DFT results

Crystal & Space group & Method & Remark & ΔE_mix vs. I4̄2d Li₂ClI and I4̄2d Na₂ClI [meV atom⁻¹] \\
\hline
monoclinic ordered Na₀.₂₅Li₀.₇₅Cl₀.₅I₀.₅ & C2, No. 5 & HSE06 & doubtful: it includes the strain energy of another functional's geometry & 2.482 \\